crystal, space group, method, result
strontium thiogallate, #70, rev-vdW-DF2, volume 23.4 Å³ per atom
rock-salt YbS, Fm-3m, r²SCAN+D3, elastic constant C33 193 GPa; elastic constant C44 42.8 GPa; elastic constant C66 42.8 GPa